First-principles data

Q: What does r2SCAN meta-GGA give for a (110) slab of BiNbO₄ [Cmc2₁] (t_film = 3.8 Å)?
A: The ionization energy is 7.2 eV.

Task: estimate the r2SCAN+D3(BJ) result for a 2D slab of HfPtS₃Se [Pm] (2 monolayers) (remark: doubtful).
Answer: ionization energy 6.4 eV